| Compound | Space group | Functional | Superconducting T_c within the isotropic approximation to Eliashberg theory [K] | experimental value |
|---|---|---|---|---|
| tetragonal NaCuAs | P4/nmm | isotropic Eliashberg theory in PBEsol | 0.0 | - |
| hexagonal Ti2CP | P63/mmc | isotropic Eliashberg theory in PBEsol | 8.1 | - |
| cubic Li2Ca | Fd-3m | isotropic Eliashberg theory in PBEsol | 0.0 | - |
| tetragonal TaNb2Sn | P42/mmc | isotropic Eliashberg theory in PBEsol | 13.9 | TaNb2Sn (Pm-3n): superconducting temperature 16.4 K |
| tetragonal Zr4RhCu | I422 | isotropic Eliashberg theory in PBEsol | 7.3 | - |
| tetragonal SrNiN | P42/mmc | isotropic Eliashberg theory in PBEsol | 0.0 | - |
| rhombohedral CuTiS2 | R3m | isotropic Eliashberg theory in PBEsol | 3.1 | - |
| LuThNH3 | P3m1 | isotropic Eliashberg theory in r²SCAN | 24.8 | - |